Simulation summary

With DFT (r2SCAN), we obtain for Ge₅Si in I4̄m2 (biaxial ε_∥ = -0.8%, (001) plane) a strain energy of 1.585 meV atom⁻¹ and a mean in-plane normal stress in the tension-positive convention of -1.154 GPa.